r²SCAN+D3(BJ) gives Ca6SO2Br6 (space group No. 162) (in the Ca6SO2Cl6 lattice) a mean electron effective mass of 0.69 m_e.

r²SCAN+rVV10 gives LuCa3NP2 (space group No. 71) a computed smallest direct gap of 0.991 eV.

DFT (PBEsol) predicts that In6S2OSe6 (space group No. 44) has a volume of 27.2 Å³/atom.

evGW@r²SCAN gives Al3SbO7 (space group No. 160) a computed band gap of 5.32 eV.

PBEsol+U gives α-FeBiO3 (+5.4% [0001]/[11-20] shear strain) a net magnetic moment of 0.00 μB/atom. As measured, FeBiO3 (perovskite) has a saturation moment per atom of 0.01 μB (in a saturating field, 5 K, weak ferromagnetism of canted antiferromagnet, epitaxial film, SQUID magnetometry).

DFT-LDA predicts that V2YO6 (space group No. 162) (remark: doubtful: it includes the strain energy of another functional's geometry) has a formation energy of -3.05 eV/atom.

hybrid DFT (HSE06) predicts that Ta (space group No. 223) has a density of states within about 0.2 eV of the Fermi level of 0.418 states/eV per atom.

WC predicts that Nb5Te4 (space group No. 87) (+3.38% [001]/[100] shear strain) has a density of states within about 0.2 eV of the Fermi level of 0.620 states/eV per atom.

DFT (r2SCAN) gives H6InGaN2F6 (space group No. 8) (under biaxial strain of -1% in the (001) plane) a lattice constant a of 9.633 Å, a lattice constant b of 5.636 Å, a lattice constant c of 5.747 Å, a density of 3.540 g/cm³, a mean distance to the nearest neighbour of 1.470 Å and a shortest distance from H to its first shell of neighbours of 1.020 Å.

DFT (r2SCAN) predicts that Ga3Co2Mg2 (space group No. 12) (under biaxial strain of -2% in the (001) plane) has a density of states within about 0.2 eV of the Fermi level of 0.535 states/eV per atom, an energy relative to the unstrained cell of 5.379 meV/atom and a mean in-plane stress, positive in tension of -2.791 GPa.

WC predicts that ordered Mg0.5Zn0.5Se (space group No. 123) has a computed band gap of 0.00 eV.

EAM (force field) gives TiFe5 (space group F-43m) a longitudinal speed of sound in a polycrystal of 6.406 km/s, a transverse speed of sound in a polycrystal of 3.421 km/s and an elastic Debye temperature of 486.6 K.

MS-PBEl gives V2Mo2C3 (space group No. 160) (at p = 4 GPa) a density of states within about 0.2 eV of the Fermi level of 0.564 states/eV per atom.

MS1 gives CoIr9Ru2 (space group No. 123) (under biaxial strain of +2.4% in the (001) plane) (remark: doubtful) a largest spin moment on one atom of 1.816 μB.

DFT (PBEsol) predicts that AlPt2Mn (space group No. 65) (under biaxial strain of +1% in the (010) plane) (remark: not the ground state) has a lattice constant a of 5.677 Å, a lattice constant b of 7.033 Å, a lattice constant c of 2.871 Å, a density of 13.68 g/cm³, a mean distance to the nearest neighbour of 2.677 Å and a shortest distance from Pt to its first shell of neighbours of 2.677 Å.

DFT (r2SCAN) predicts that WMo2NbO8 (space group P2/m) (on the lattice of WMo2VO8) has a density of states within about 0.4 eV of the Fermi level of 0.410 states/eV per atom.

BEEF-vdW predicts that Co4Ir3 (space group No. 44) (remark: not the ground state) has a density of states within about 0.2 eV of the Fermi level of 1.351 states/eV per atom, a spin polarisation near the Fermi level of -21.12 % and a largest spin moment on one atom of 1.710 μB.

HSE12s predicts that Cu7W (space group No. 225) (remark: without LO-TO splitting) has a highest zone-center phonon frequency of 233 cm-1.

DFT (PBEsol) gives Ni3PdInBi (space group P-6m2) a computed band gap of 0.00 eV.

MACE-MPA-0 (machine-learned potential) gives Ta3IrNi3Si5 (space group R3m) a volume of 15.4 Å³/atom.

PET-OMAD-S+D3(BJ) (machine-learned potential) predicts that C8H6I4 (space group No. 2) (at p = 6 GPa) has a volume of 12.4 Å³/atom.

DFT (r2SCAN) gives SnCoHf (space group No. 189) a density of 11.60 g/cm³, a mean distance to the nearest neighbour of 2.662 Å, a lattice constant a of 7.066 Å, a lattice constant c of 3.536 Å and a mean distance from the Hf site to its 11 nearest neighbours of 2.917 Å.

hybrid DFT (HSE06) predicts that H4Hg2N2BrCl (space group No. 25) has a mean electron effective mass of 0.48 m_e.

DFT (r2SCAN) predicts that TlBa2SbO6 (space group No. 123) (P4/mmm atomic arrangement with 67% mixed pairs) (remark: doubtful) has a computed band gap of 0.00 eV.